formula, space group, method, cell volume per atom [Å^3/atom]
BaFe₂PAs, "I4mm, tetragonal", PET-OMat-S (machine-learned potential), 19.2